Simulation summary

According to HSE, a Ga dangling bond (backed by two As and one O) near the interface of Al2O3 on cation-terminated In0.5Ga0.5As(001) (0.5 Å into the In0.5Ga0.5As from interface 2, the lower cation-terminated (001) face of In0.5Ga0.5As against Al2O3, total charge +1, reaction: Ga-H + H in a bond of the channel → bare Ga + H2) (remark: one path at one site in one model; the bonds that change differ from those named; not checked against measurements) has an initial-state energy relative to an isolated neutral dangling bond, gas-phase H$_{2}$ and a hole at the valence-band maximum of In$_{0.5}$Ga$_{0.5}$As of -0.96 eV, an E(TS) − E(neutral DB) − E(H$_{2}$, gas) − E(hole at In$_{0.5}$Ga$_{0.5}$As VBM) of -0.11 eV and an energy of the final state with respect to the bare neutral dangling bond, a free H$_{2}$ molecule and a hole at the In$_{0.5}$Ga$_{0.5}$As valence band maximum of -1.09 eV.